Simulation summary

Heusler TiCu2In, neutral missing indium atom, 32-atom cell, μ_i = μ_i(pure element) by MACE-MPA-0 (machine-learned potential) -> defect formation energy 1.75 eV
Cr5MnSi2 (space group P-4m2), neutral missing manganese atom, 32-atom cell, μ_i = μ_i(pure element) by HSE06 hybrid DFT (remark: doubtful: it includes the strain energy of another functional's geometry) -> defect formation energy 0.87 eV
ScZnCrO4 (space group Imma), neutral missing scandium atom, 28-atom cell, μ_i = μ_i(pure element) by SOGGA -> defect formation energy 8.24 eV
SnSi8C (space group Cm), neutral Si vacancy (site 1 of 8), 30-atom cell, from the pure elements by DFT (PBEsol) (remark: doubtful: a reported test of magnetic order or of stability may not show what is said of it) -> defect formation energy 1.01 eV
Hf2IrAl3 (space group P63/mmc), neutral Al-on-Ir antisite, 36-atom cell, from the pure elements by PET-OMAD-S (machine-learned potential) -> defect formation energy 1.75 eV
ZrTiSe3Te (space group P3m1), neutral antisite tellurium on the titanium sublattice, 54-atom cell, μ_i = μ_i(pure element) by DFT-LDA (remark: doubtful: it includes the strain energy of another functional's geometry) -> defect formation energy 3.25 eV
MgRuFeP2 (space group I-4m2), neutral missing ruthenium atom, 25-atom cell, μ_i = μ_i(pure element) by r2SCAN meta-GGA -> defect formation energy 1.30 eV
ScCuIn (space group P63/mmc), neutral missing copper atom, 36-atom cell, μ_i = μ_i(pure element) by DFT (PBEsol) -> defect formation energy 1.06 eV
CsAgAu2Se2 (space group C2/m), neutral Au vacancy, 36-atom cell, from the pure elements by HSE06 hybrid DFT (remark: doubtful: it includes the strain energy of another functional's geometry) -> defect formation energy 1.64 eV
MgVRuCo (space group F-43m), neutral Mg vacancy, 32-atom cell, from the pure elements by r2SCAN meta-GGA -> defect formation energy 2.29 eV
RbLiZnSe2 (space group I-4m2), neutral antisite zinc on the lithium sublattice, 25-atom cell, μ_i = μ_i(pure element) by r2SCAN meta-GGA -> defect formation energy 3.10 eV
IrInO4 (space group P21/c), neutral antisite indium on the iridium sublattice, 24-atom cell, μ_i = μ_i(pure element) by HSE06 hybrid DFT (remark: doubtful: it includes the strain energy of another functional's geometry) -> defect formation energy 0.08 eV
RbTaSBr4 (space group C2), neutral Br vacancy (2-fold site), 28-atom cell, from the pure elements by HSE06+D3(BJ) (remark: doubtful: it includes the strain energy of another functional's geometry) -> defect formation energy 3.08 eV
Sc10In3Sb3 (space group P-62m), neutral missing antimony atom, 32-atom cell, μ_i = μ_i(pure element) by rMS-RPBEl (remark: doubtful: it includes the strain energy of another functional's geometry) -> defect formation energy 3.76 eV
V2Mo7 (space group P-3m1), neutral N interstitial, 36-atom cell, Mo-rich by optB88-vdW (remark: doubtful: it includes the strain energy of another functional's geometry) -> defect formation energy -0.27 eV
Ni2Ag2Cu2Al9 (space group P3m1), neutral Ni vacancy (site 2 of 2), 45-atom cell, from the pure elements by HSE06 hybrid DFT (remark: doubtful: it includes the strain energy of another functional's geometry) -> defect formation energy 2.27 eV
Ga2Al5P4As3 (space group R3m), neutral Al-on-As antisite (site 1 of 3), 42-atom cell, from the pure elements by GAM (remark: doubtful: it includes the strain energy of another functional's geometry) -> defect formation energy 4.10 eV
La2Ni3GaGe4 (space group P-4m2), neutral antisite germanium on the nickel sublattice (4-fold site), 30-atom cell, μ_i = μ_i(pure element) by r2SCAN meta-GGA -> defect formation energy 0.75 eV
PtNiCu2Al6 (space group P3m1), neutral missing aluminum atom (site 3 of 6), 30-atom cell, μ_i = μ_i(pure element) by r2SCAN+SOC -> defect formation energy 1.77 eV
PdAu3Cu3Sn5 (space group Cm), neutral antisite gold on the tin sublattice (site 2 of 5), 36-atom cell, μ_i = μ_i(pure element) by r2SCAN meta-GGA (remark: doubtful) -> defect formation energy 0.64 eV
Ta7Mo (space group Pmmm), neutral antisite tantalum on the molybdenum sublattice, supercell size: 32 atoms, chemical potential limit: Mo-rich by r2SCAN+D3(BJ)-ATM -> defect formation energy 0.49 eV
Au3Cu5Sn8 (space group P-3m1), neutral H interstitial, 48-atom cell, from the pure elements by r2SCAN+D3(BJ) (remark: doubtful: it includes the strain energy of another functional's geometry) -> defect formation energy 0.87 eV
Ag3Zn3In (space group P63/m), neutral antisite zinc on the silver sublattice, 28-atom cell, μ_i = μ_i(pure element) by HSE06 hybrid DFT (remark: doubtful: it includes the strain energy of another functional's geometry) -> defect formation energy 0.20 eV
ScHfN (space group P3m1), neutral antisite hafnium on the scandium sublattice, 27-atom cell, μ_i = μ_i(pure element) by DFT (PBEsol) -> defect formation energy 0.07 eV